First-principles data

Formula, Symmetry, Case, Method, Remark, Result
monoclinic Cu2SnS3, -, -1.2% biaxial strain in the (001) plane, r²SCAN, -, strain energy per atom 2.757 meV per atom; mean in-plane stress σ∥ (positive = tensile) -1.718 GPa
Ba3Mn2O8, R-3m, +1.5% uniaxial strain along [0001], SevenNet-l3i5 (machine-learned potential), -, strain energy per atom 0.976 meV per atom; uniaxial tensile stress (negative in compression) 1.288 GPa
SnSi3CGe3, Cm, +1.5% biaxial strain in the (010) plane, PET-OMAD-S (machine-learned potential), -, strain energy per atom 4.287 meV per atom; mean in-plane stress σ∥ (positive = tensile) 2.287 GPa
GaAl4P2Sb3, R3m, -2.25% biaxial strain in the (10-10) plane, PBEsol, -, strain energy per atom 10.49 meV per atom; mean in-plane stress σ∥ (positive = tensile) -2.883 GPa
Fe2PtNi, Pmmm, +3% biaxial strain in the (010) plane, PBEsol, doubtful, strain energy per atom 18.81 meV per atom
MgCu2, Fd-3m, "-2.25% biaxial strain in the (111) plane, other dimensions held", EAM (force field), -, strain energy per atom 12.75 meV per atom; mean in-plane stress σ∥ (positive = tensile) -6.378 GPa
Bi2TiFeO6, Amm2, -4.5% biaxial strain in the (001) plane, MACE-MPA-0 (machine-learned potential), -, strain energy per atom 36.14 meV per atom; mean in-plane stress σ∥ (positive = tensile) -8.087 GPa
K3Ca2SbO6, Fddd, -2.4% uniaxial strain along [010], MACE-MPA-0+D3(BJ) (machine-learned potential), -, strain energy per atom 3.615 meV per atom; uniaxial tensile stress (negative in compression) -3.340 GPa